{"compound": "low-cristobalite SiO2 (101) facet carrying trimethylsilyloxy groups at 2.4/nm² and OH at 2.4/nm²", "system": "Cl atom (bonded to Nb; Cl-Nb 2.32 Å; one of 4 alike) of intact adsorbed NbCl5, coverage 0.61 per nm²", "method": "r²SCAN ΔSCF on r²SCAN+rVV10 geometries", "remark": "its lab check passed, but had no case like this; one of several forms of this termination", "core-level Cl 2p3/2 binding energy (from the vacuum level of the adsorbate-free surface, calibrated to one measured line) [eV]": 203.86}